DFT results

crystal  space group  system  functional  remark  result
Ca2Mg4NiSe7  R-3m, no. 166  -  r2SCAN meta-GGA  -  rigidity modulus 42 GPa; Young's modulus 104 GPa
CoAlO3  R-3  -  r2SCANh  -  theoretical bandgap energy 3.72 eV
MgFeInO4  R3m, no. 160  -  r2SCAN+U  -  rigidity modulus 63 GPa; Young's modulus 167 GPa
VPdAu  Imm2  (110) surface  DFT-LDA  -  WF 5.34 eV
Mg5Mo2O8  I4/mmm  -  r2SCAN+U  -  maximum altermagnetic spin splitting 0.10 eV; mean altermagnetic band splitting 0.029 eV; E(lowest non-altermagnetic order) − E(lowest altermagnetic order) 45.5 meV per magnetic atom
LaTi7O12  Cc  -  r2SCAN+U  -  net magnetization 0.00 μB/atom
Ga2GeO5  P2/m  -  r2SCAN meta-GGA  -  net magnetization 0.00 μB/atom
K10MgSc8GeS20  P2/m, no. 10  start: r²SCAN  GW (G0W0 from r2SCAN)  -  theoretical bandgap energy 2.15 eV
ZrSnGe2  Pmm2, no. 25  -  r2SCAN meta-GGA  -  ΔHf -0.36 eV/atom
BeThN2(310)  I-42d, no. 122  -  r2SCAN meta-GGA  perhaps lowered by a distortion  surface energy γ 0.33 J m-2
SrZr3CS5  P2_1/c, no. 14  -  r2SCAN meta-GGA  -  volume per atom 20.6 Å3/atom
FeRhO3  P63/mmc  -  r2SCAN+U  -  E(trial's own order) − E(lowest order found, collinear or not) 18.0 meV per magnetic atom; stabilisation energy of non-collinear magnetic order at fixed crystal structure 22.5 meV per magnetic atom; angle between the closest noncollinear magnetic moments 120 °; noncollinear (NCL) energy gain ΔE vs. the lowest collinear (CL) state 18.0 meV per magnetic atom; noncoplanar stabilization energy relative to the most stable coplanar or collinear spin configuration 0.0 meV per magnetic atom; ΔE = E(FM) − E(lowest order, noncollinear included) 282 meV per magnetic atom
Al5BiP4  Cmc2_1, no. 36  -  r2SCAN+rVV10  -  ΔHf -0.53 eV/atom
CsRbKAuPb3Sn  Pc  -  r2SCAN meta-GGA  -  net magnetization 0.00 μB/atom
Na3TbHfO5  P4/nmm, no. 129  -  r2SCAN meta-GGA  -  ΔHf -2.61 eV/atom
Mg2ZrO3  P31m, no. 157  -  r2SCAN meta-GGA  -  volume per atom 10.6 Å3/atom
La2CoSb3  P-1, no. 2  -  r2SCAN+rVV10  the magnetic order is undecided  net magnetization 0.30 μB/atom
Ba2Au  P4/mmm  -  r2SCAN meta-GGA  -  ΔHf -0.55 eV/atom
Mn2O(PO4)  C2/c, no. 15  -  r2SCAN+U  -  formation energy ΔEcp relative to the most competing phases 21 meV per atom
FeRhGa2  I4/mmm, no. 139  -  r2SCAN meta-GGA  -  bulk modulus 166 GPa
V2Ni  I4/mmm, no. 139  -  r2SCAN meta-GGA  -  ΔHf -0.03 eV/atom
MgMoO  P4/nmm, no. 129  -  r2SCAN meta-GGA  -  ρ 6.47 g/cc; formation energy ΔEcp relative to the most competing phases 88 meV per atom; E_coh 5.29 eV/atom; electronic DOS g(EF) 0.26 per eV per atom
GeTaS4  P2/m, no. 10  -  r2SCAN+rVV10  -  volume per atom 21.3 Å3/atom
Y6Co13Cu5  Amm2, no. 38  -  r2SCAN+DMFT at 600 K with a fixed double counting  -  spectral weight on magnetic ions normalised to the total at the poorer edge of the DMFT energy gap, assigned 0 if there is no gap or a broad band sets it 0.00 %